Simulation summary

SrCaLaBiO6 (Pc) | HSE06, on the structure from r2SCANh, of the electrons alone, at long wavelengths | refractive index in HSE06 1.974 | birefringence in HSE06 0.032
Fe7Si4O16 (P2_1/c) | HSE06, on the structure from r2SCAN+U, of the electrons alone, at long wavelengths | refractive index in HSE06 1.918 | birefringence in HSE06 0.024
CaIn2O4 (calcium indate) (P2_1/c) | HSE06, on the structure from r2SCANh, of the electrons alone, at long wavelengths | refractive index in HSE06 1.965 | birefringence in HSE06 0.040
Ba3Mo2O9 (R-3c) | HSE06, on the structure from r2SCAN, of the electrons alone, at long wavelengths | refractive index in HSE06 1.987 | birefringence in HSE06 0.025
Ag2CdO4 (I4_1/amd) | HSE06, on the structure from r2SCANh, of the electrons alone, at long wavelengths | refractive index in HSE06 2.382 | birefringence in HSE06 0.780
NiTeO4 (P2_1/c) | HSE06, on the structure from r2SCAN+U, of the electrons alone, at long wavelengths | refractive index in HSE06 2.073 | birefringence in HSE06 0.090